## surface reaction IrO(hfac)(ads) → IrO(ads) + hfac(ads) on Ir(100), hfac: hexafluoroacetylacetonate
rev-vdW-DF2 results
remark: the saddle is mainly another motion than the bond's breaking
Ir-O separation at the saddle point for the dissociating bond: 2.13 Å
magnitude of the imaginary frequency at the transition state in the rigid-slab approximation: 108 cm⁻¹
q$_{Bader}$(ads) at the TS: -1.05 e
change in forward activation energy on including zero-point energy: -0.01 eV